Calculated properties

PBEsol gives a cluster of 5 rhodium atoms on a bare (10-10)-oriented wurtzite ZnO substrate (lowest form found, unreacted with the surface) (remark: the same calculation in r2SCAN+rVV10 missed its lab check; the intact adatom is only metastable; the flat form isn't level) a binding energy per atom against isolated adatoms (positive if bound) of 1.76 eV and an energy to detach one atom as an isolated adatom of 2.59 eV.
DD-r2SCAN predicts that Pt on Si's site next to interstitial Li in diamond cubic Si in Fd-3m (in its lowest form at each charge) (remark: the spin is unsure) has a lowest principal value of the elastic dipole (positive if it expands the crystal) (charge +1, Fermi level at the valence band top) of -3.0 eV, a middle principal value of the elastic dipole (positive if it expands the crystal) (charge +1, Fermi level at the valence band top) of -2.2 eV and a highest principal value of the elastic dipole (positive if it expands the crystal) (charge +1, Fermi level at the valence band top) of 12.4 eV.
ωB97X-D3(BJ) predicts that the gas-phase abstraction Ru(cod)(CO)3 + NH2 → Ru(cyclo[CH2CH2CHCHCH2CHCHCH])(CO)3 + NH3 (cod: 1,5-cyclooctadiene) has a Hirshfeld charge on the Ru in the first product of 0.29 e, a N-H distance (new bond in the second product) of 1.01 Å, a N-H Mayer bond order (new bond in the second product) of 1.00 and a Hirshfeld charge on the N in the second product of -0.33 e.
r2SCAN predicts that Sb replacing Si at the coincidence heterointerface of the tetragonal polymorph of WSi<sub>2</sub>, (110) face, and the Ta-terminated (0001) face of WC-prototype TaN (one solute atom per 0.71 nm², matched at 4:9 surface cells, rotated by 0.2°, TaN strained by 3.1% and 2.3%) (remark: not checked against measurements; an idealized interface, with no sites tried inside the TaN) has a segregation energy from a substitutional site in bulk WSi2 (negative if bound) (most stable site) of -0.54 eV.
r2SCAN gives Mg diffusion along the coincidence interface of Cu(111) with Ti(0001) (matched at 4:3 surface cells, rotated by 30°, Ti strained by -0.6% and -0.6%) (remark: this method missed its lab check; an idealized interface) an activation energy including any defect formation (along [-101]) of 1.61 eV and an activation energy including any defect formation (along [1-21]) of 1.61 eV.
r2SCAN+rVV10 predicts that a C atom (bonded to H and 2 C; C-C 1.36 to 1.45 Å; 3.0 Å above the adsorbate-free surface's top heavy atom; one of 2 alike) of adsorbed MgCp2 (with a ligand detached from its metal) on clean (0001) surface of β-Si<sub>3</sub>N<sub>4</sub> (coverage 0.67 per nm²) (remark: the surface is metastable, as it has a lower form; partly dissociated, with a bond stretched by over 18%; at best metastable, as a reacted form is lower) has a bond length C-H of 1.08 Å.
r2SCAN+rVV10 predicts that the reaction H* + H* → H2(g) (recombinative desorption) at neighbouring atoms of two dimers in one row (Si-H and Si-H) on H-covered Si0.25Ge0.75(001)-2×1, strained to the lattice of Si (−3.0%) (2.36 nm² cell) (remark: one random arrangement of the alloy) has a H-H distance at the transition state (a bond that the reaction forms) of 0.78 Å, a Si-H distance at the transition state (a bond that the reaction breaks, shorter of two) of 2.40 Å and a Si-H distance at the transition state (a bond that the reaction breaks, longer of two) of 2.41 Å.
binary-encounter-Bethe (BEB) theory on G0W0 levels//ωB97X-D3(BJ) predicts that gaseous Ir(OMe) (name: methoxoiridium) (remark: not checked against measurements) has a peak total electron-impact ionization cross section of 12.7 Å² and an electron energy at the peak of the ionization cross section of 72 eV.
HSE06 on r2SCAN geometries gives an In atom (bonded to 5 O; 3.91 Å from the defect) at interstitial H (charge -1; as H on metal; nearest metals Zn at 1.8 Å, Zn at 1.8 Å, Zn at 2.5 Å, Zn at 2.7 Å and In at 3.0 Å) in amorphous indium gallium zinc oxide with an atomic ratio of In:Ga:Zn = 1:1:2 (remark: such values missed their lab check, which had only other elements; a learned potential made the glass; usually not the lowest form at this charge) a quadrupole coupling C_Q of ¹¹⁵In of 268 MHz.
r2SCAN predicts that a Ga atom (bonded to 4 O; 3.12 Å from the defect) at interstitial H (charge -1; as H on metal; nearest metals In at 1.8 Å, In at 2.1 Å, In at 2.8 Å, Ga at 3.1 Å and In at 3.2 Å) in amorphous In-Ga-Zn oxide (In:Ga:Zn = 2:1:1) (remark: not checked against measurements; a learned potential made the glass; usually not the lowest form at this charge; without the cell's charged background, about 0.2 eV higher per unit of positive charge; with the core hole its sign may differ) has an initial-state Ga 1s binding-energy shift (relative to its element's mean in the defect-free film) of -0.04 eV and an initial-state Ga 1s binding-energy shift (relative to the same atom without the defect) of -0.03 eV.
HSE06 on r2SCAN geometries gives an O atom (bonded to 1 In and 3 Ga at 1.86 to 2.45 Å) in amorphous In-Ga oxide (In:Ga = 1:2) (defect-free, quenched sample 5) (remark: such values missed their lab check; a learned potential made the glass; the sign means little, as η is near 1) a quadrupole coupling C_Q of ¹⁷O of -2.69 MHz.
r2SCAN+rVV10 predicts that an antiparallel bilayer of GaSe-type AlS on PtS<sub>2</sub> in AbC AccA stacking (sites lettered from the bottom, anions in capitals, strained to a common lattice) (remark: not checked against measurements) has an interlayer spacing between the facing atomic planes of 3.112 Å, an electrostatic potential step (vacuum above minus below) of 212.1 mV, an interlayer shear mode of rigid layers of 19.9 cm-1, an interlayer breathing mode of rigid layers of 33.5 cm-1 and an electron transfer from the lower layer to the upper of -6.14 ×10¹² cm⁻².
r2SCAN gives NiSi (MnP-type), (111) twin boundary, Al on Ni site (most stable site, one solute atom per 1.14 nm²) a shortest Al-Ni distance from the solute of 2.45 Å, a shortest Al-Si distance from the solute of 2.50 Å and a Voronoi volume of the Al solute of 14.4 Å³.
PBEsol ΔSCF on r2SCAN+rVV10 geometries predicts that an N atom (in H3N2; bonded to H and N, and to 2 Cu of the surface) of the adsorbed product of the step N2H4 → NHNH2* + H* (N2H4 dissociates at a bond to H) on pristine Cu(111) (coverage 1.14 per nm²) (remark: the product may have lower forms) has a core-level N 1s binding energy (from the Fermi level, calibrated to one measured line) of 398.77 eV.
r2SCAN gives a Si vacancy near the interface of nitrided SiO2 on Si(110) (8.4 Å into the Si from interface 1, at a site bonded to 4 Si, Fermi level at the VBM of Si, against Si) (remark: one site in one model; not checked against measurements) a formation energy (charge +2) of 4.22 eV, a formation energy (charge +1) of 3.99 eV, a formation energy (charge 0) of 3.98 eV, a formation energy (charge -1) of 4.48 eV and a formation energy (charge -2) of 5.14 eV.
DD-PBE0 on HSE06 geometries gives Ge on Zr's site next to a vacancy of O in monoclinic ZrO2 in P21/c (charge -1, spin 1/2, on the O site with 3 Zr at a mean 2.09 Å, about C1 symmetry, nucleus: Zr with 6 O at 2.04 to 2.28 Å, 2.89 Å from the atom with the most spin) (remark: the sign means little, as η is near 1) a quadrupole coupling eQVzz/h of ⁹¹Zr of 40.0 MHz.
r2SCAN on HSE06 geometries predicts that boron replacing carbon neighboring sulfur replacing carbon (B<sub>C</sub>–S<sub>C</sub>) in 4H-silicon carbide (4H polytype, charge 0, spin 1/2, on the hexagonal site of C and the quasi-cubic site of C, about C1 symmetry, nucleus: Si with 3 C at 1.84 Å and 1 S at 2.28 Å, with the most spin) (remark: probably depends on the cell's size) has a net spin on the atom (in its Voronoi cell) of 0.225 electrons.
rev-vdW-DF2 gives a cluster of 5 Ti atoms on the bare monoclinic HfO<sub>2</sub>(-111) surface (unreacted with the surface) (remark: the same calculation in r2SCAN+rVV10 missed its lab check; the flat form isn't level) an energy of the heaped or upright form less the flat-lying form of -0.17 eV.
harmonic transition-state theory on RPBE//rev-vdW-DF2 gives the bond-breaking step CH<sub>3</sub>OH* → CH<sub>3</sub>O* + hydrogen adatom on molybdenum (110) with a preadsorbed (CH<sub>3</sub>)<sub>3</sub>CN density of 2.9 nm⁻² (1.75 nm² cell) (remark: the reactant is unbound in this method, so this means little) a log10 of the forward rate constant in s⁻¹ (200 °C) of 11.3, a log10 of the forward rate constant in s⁻¹ (300 °C) of 11.6 and a log10 of the forward rate constant in s⁻¹ (400 °C) of 11.8.
HSE06 on r2SCAN geometries gives an O atom (neighbours Zn at 1.91 Å (which has 4 O), Zn at 1.92 Å (4 O), In at 2.09 Å (5 O), Zn at 2.11 Å (5 O); 3.36 Å from the defect) at an O vacancy holding one H (charge -1; as H on metal; the missing O was bonded to 3 In; nearest metals In at 1.9 Å, In at 2.0 Å, In at 2.7 Å, Zn at 3.0 Å and Zn at 3.1 Å) in amorphous In-Zn oxide (In:Zn = 2:1) (remark: such values missed their lab check; a learned potential made the glass; it may ionize in a larger cell; metals trap two of the electrons, and in HSE06 such forms are almost never as stable as charge +1) a quadrupole coupling C_Q of ¹⁷O of 2.80 MHz and a field-gradient asymmetry η of 0.44.
HSE06+D3(BJ) gives an S vacancy near the interface of amorphous HfO2 on monolayer WS2 (1.5 Å into the monolayer WS2 from interface 2, at a site bonded to 3 W) (remark: one site in one model; one charge is only metastable; this method missed its lab check) a mass-weighted displacement ΔQ between the charge states (-1/-2) of 5.4 amu^½ Å.
rev-vdW-DF2 gives the reaction Al(CH3)2* + WCl6* → Al(CH3)2Cl* + WCl5* on W(110) (remark: this method puts whole depositions too far uphill) a reaction energy (each species adsorbed separately) of -3.63 eV.
r2SCAN+rVV10 gives the etch step (*Si)SiF3 + *Ge-F → *Si-*Ge + SiF4(g), where the two that stay were already bonded before the step (SiF4 leaving, with a neighbour's F; once the site has reacted with 2 F2) on dimerized Si<sub>0.5</sub>Ge<sub>0.5</sub>(100)-(2×1) with all dimer atoms singly capped by fluorine (at the Si that starts bonded to F at 1.56, F at 1.58, F at 1.60 and Si at 2.33 Å, whose 2.33 Å bond breaks, 1.22 nm² cell) (remark: its k-points omit Γ, so the gap may be too wide; may include the relief of strain in an etched pit; one random arrangement of the alloy) a highest occupied level of the slab (after the step, with any gaseous product gone, relative to vacuum) of -6.81 eV and a lowest unoccupied level of the slab (after the step, with any gaseous product gone, relative to vacuum) of -5.59 eV.
r2SCAN+rVV10 predicts that a single Ag adatom on monolayer WS2 under 3% of biaxial tension has a distance to the nearest S atom (at the easiest hop's saddle) of 2.69 Å, a height above the clean surface's outermost atom (at the easiest hop's saddle) of 2.11 Å, a Bader charge (at the easiest hop's saddle) of 0.19 e and a magnitude of its Hirshfeld spin moment (at the easiest hop's saddle) of 0.56 μB.